First-principles data

At the GGA-PBEsol level, Ga5AlP4Sb2 [Pmm2] shows a polycrystalline longitudinal elastic wave velocity vl of 5.325 km/s, an aggregate shear-wave velocity VS of 3.069 km/s and a Debye characteristic temperature from elastic data of 358.3 K.